lead oxide (Pb₆O) (P-31c, No. 163), -1% biaxial strain in the (0001) plane by DFT (PBEsol) => lattice parameter a 6.006 Å, cell length c 11.78 Å, ρ_calc 11.36 g/cm^3, average nearest-neighbour interatomic distance 2.531 Å, shortest O–X distance (X in the first shell) 2.531 Å, maximum first-shell O–neighbour separation r_max 2.531 Å